First-principles data

| Crystal | Symmetry | Functional | Remark | Surface energy σ [J m-2] |
|---|---|---|---|---|
| IrNb6Si(210) surface | F4132 | r2SCAN | - | 2.55 |
| NaKSb2Se4(120) surface | P2/c | r2SCAN+rVV10 | - | 0.32 |
| InNaSb4(010) surface | F222 | r2SCAN+rVV10 | may be polar | 0.42 |
| Al3Ir2(100) surface | P-4c2 | r2SCAN | - | 1.83 |